Computed values

crystal & space group & method & remark & energy of mixing ΔE_mix (reference states: InTe and InN, both in space group Fm-3m) [meV/atom] \\
\hline
In2TeN & P4/mmm, #123 & MS-B86bl & doubtful: the cell and its end members may not have kept one structure & 763.1 \\